First-principles data

crystal & case & theory & remark & result \\
\hline
hydrogen interstitial near the heterointerface of an amorphous ZrO2 film on amorphous Al2O3 & 1.7 Å from interface 1 in a-Al2O3, bonded to 1 O for q = +1 and to 1 Al for q = -1 & HSE & one site in one model & net spin moment (charge state +1) 0.00 μB; length of the H atom's shortest bond, to O (charge state +1) 0.981 Å; intrinsic atomic orbital (IAO) charge of the H atom (charge state +1) 0.38 e \\
free-standing 2H-phase MoTe2 monolayer with one Te atom replaced by N2 & - & HSE & the spin is unsure; such sites, shapes and spins missed their lab check & net spin moment (charge 0) 2 μB \\